## BaCu3InS4 (#40)
PET-OMat-S (machine-learned potential) results
formation energy per atom: -0.74 eV per atom

## AlV4Mo5 (#123)
PET-OMAD-S (machine-learned potential) results
incompressibility: 202 GPa

## La3Fe2Co6Ni (#166)
PBEsol results
electronic density of states near the Fermi level (within about 0.4 eV): 1.265 states/eV per atom
spin polarization near E_F: -25.67 %
largest on-site spin moment: 2.103 Bohr magnetons

## BaGdGe2 (#63)
PET-OMat-S (machine-learned potential) results
Hill shear modulus: 28.01 GPa
Young's modulus (Voigt–Reuss–Hill average): 68.17 GPa
Poisson's ratio ν_H in the Hill approximation: 0.217
polycrystalline longitudinal sound velocity: 3.503 km/s
speed of sound (shear waves, polycrystal): 2.106 km/s
Debye temperature from elastic constants: 225.9 K